Calculated properties

Q: What does HSE06 give for Fe on In's site in bixbyite In2O3 (Ia-3) (charge 0, spin 5/2, on the In site with 6 O at a mean 2.19 Å, about C2 symmetry, nucleus: In with 6 O at 2.13 to 2.24 Å, 3.82 Å from the atom with the most spin, mean of 2 alike) (remark: the isotropic part lacks core polarization)?
A: The isotropic ¹¹⁵In hyperfine coupling a is 1.86 MHz and the axial ¹¹⁵In hyperfine coupling b (A∥ = a + 2b) is 0.66 MHz.